Simulation summary

r2SCAN predicts that Ca7IrN6 in Ibam has a bulk modulus of 91 GPa.
r2SCAN predicts that BaAu3As in I4mm has a mean Bader basin volume V<sub>Bader</sub> of Ba of 25.4 Å³, a mean Bader basin volume V<sub>Bader</sub> of Au of 24.1 Å³ and a mean Bader basin volume V<sub>Bader</sub> of As of 20.3 Å³.
r2SCAN shifted to the HSE06 gap predicts that ZnP<sub>2</sub>N<sub>4</sub> in R-3, no. 148 has a direct-transition absorption onset at α = 1 × 10⁴ cm⁻¹ of 6.03 eV, a calculated E<sub>onset</sub> − E<sub>g</sub> of 0.12 eV, a direct-transition absorption onset at α = 10 × 10⁴ cm⁻¹ of 6.47 eV, a direct-transition absorption coefficient α(589 nm) of 0.00 per μm and an ideal solar cell efficiency for a 0.5 μm thick absorber with direct absorption only of 0.0 %.
r2SCAN+rVV10 predicts that potassium bismuth scandium telluride (K<sub>3</sub>Bi<sub>2</sub>ScTe<sub>6</sub>) in C2/m, no. 12 has a volume per atom of 35.0 Å³/atom.
r2SCAN predicts that yttrium ruthenium silicide (Y<sub>2</sub>Ru<sub>3</sub>Si) in P6<sub>3</sub>/mmc, no. 194 has a magnetization M of 0.32 Bohr magnetons per atom.
r2SCAN predicts that SrSb<sub>2</sub>O<sub>6</sub> in P6<sub>3</sub>/mcm, no. 193 has a splitting of the top two valence bands of 0.14 eV.
r2SCAN gives lithium scandium titanium sulfide (Li<sub>3</sub>Sc<sub>3</sub>TiS<sub>8</sub>) in R-3m, no. 166 an energy above hull (E<sub>hull</sub>) of 9 meV atom⁻¹, an energy of cohesion of 4.92 eV/atom and a crystallographic density D<sub>x</sub> of 2.72 g/cc.
r2SCAN gives Ti6PdSb2 in P-62m a volume per atom of 18.0 Å³/atom.